DFT results

Formula & Symmetry & System & Functional & d_NN(Ga–S) at q = +1 [Å] & Displacement of Ga from the lattice site in charge state +1 [Å] & d_NN(Ga–S) at q = 0 [Å] & Displacement of Ga from the lattice site in charge state 0 [Å] & d_NN(Ga–S) at q = -1 [Å] & Displacement of Ga from the lattice site in charge state -1 [Å] \\
\hline
Ge4SSe3 & P-1 & Ga_Ge, ordered alloy, 2i site coordinated by 1 S and 2 Se, mean distance 2.53 Å & DD-RSH-CAM & 2.27 & 0.72 & 2.41 & 0.09 & 2.59 & 0.21 \\